Calculations on the (101) surface of Hf5SnSb2 in I4/mcm (10.0 Å film) with DFT (r2SCAN) yield a mean distance to the nearest neighbour of 2.886 Å, a distance between the film's outermost nuclei of 8.431 Å and a shortest distance between two atoms of 2.857 Å.
With hybrid DFT (HSE06), we obtain for a neutral Al-on-V antisite in V2CuAl in P4/mmm (32-atom cell) a density of states within about 0.4 eV of the Fermi level of 0.535 states/eV per atom.